PBEsol gives the α-cesium chloride (110) surface (14.4 Å thin film) a valence band maximum below the vacuum level of 5.46 eV. Experimentally, CsCl (Pm-3m) has an ionisation energy of 7.71 eV (photoelectric threshold). PBEsol gives the In3AlP2As2 (010) surface (Cm, #8) (6.2 Å thin film) a valence band maximum below the vacuum level of 5.19 eV. PBEsol gives the Ga3PAs2 (100) surface (Imm2, #44) (5.9 Å thin film) a valence band maximum below the vacuum level of 5.12 eV. rSCAN predicts that the Zn3STe2 (11-20) surface (P3m1, #156) (6.2 Å thin film) has a valence band maximum below the vacuum level of 5.72 eV. HSE06 gives a sheet of Bi2InSbTe6 (remark: doubtful) a valence band maximum below the vacuum level of 5.58 eV. PBEsol gives the Li3GaAl2O6 (100) surface (C2/m, #12) (8.7 Å thin film) a valence band maximum below the vacuum level of 5.08 eV. r2SCAN gives the (11-20) surface of Ge3C (R3m) (7.2 Å film) a valence band maximum below the vacuum level of 4.41 eV. LDA gives the In2Al2PAs3 (010) surface (Cm, #8) (10.3 Å thin film) a valence band maximum below the vacuum level of 5.26 eV.